Computed values

Formula & Case & Method & Remark & Result \\
\hline
Cl diffusion away from the bulk at the Al-terminated RuAl(100) surface & 1.4 Cl/nm², subsurface (≤ 2.15 Å deep) → surface, most stable site of each & rev-vdW-DF2 & not checked against measurements; a host atom moved far off its site; a lower route may have been missed; the saddle leads to a state with a displaced host atom & overall classical barrier height (ZPE excluded) 0.85 eV; ZPE-corrected barrier minus uncorrected barrier -0.01 eV; prefactor of the rate constant at 300 °C 3.8e+12 s⁻¹ \\
single Co adatom on one layer of pseudomorphic Rh on Ru(0001) & - & r²SCAN+rVV10 & not checked against measurements; the added element's arrangement is assumed & E$_d$ (hopping, easiest direction) 0.121 eV \\
SiO$_2$ (amorphous, dried, strained exposed Si, 1.4 free OH/nm²) & reaction O-H* + Ge2H6 → O-GeH3* + GeH4, simulation cell cross-section 1.45 nm² & ωB97M-V//r²SCAN+rVV10 & r2SCAN+rVV10 missed its lab check on barriers; one patch of a glass that a learned potential made; the slab has a lower form & activation barrier relative to the adsorbed state 2.27 eV; ΔE‡ relative to the separated reactants 1.68 eV \\
cubic In$_2$O$_3$ & N-Si pair (N$_\text{O}$–Si$_\text{In}$), charge +3, C1 symmetry, local vibrational mode: the highest of 6, mainly a stretch of O-N & HSE06 at r²SCAN's lattice & its lab check passed, but had no case like this & harmonic frequency 1156 1/cm \\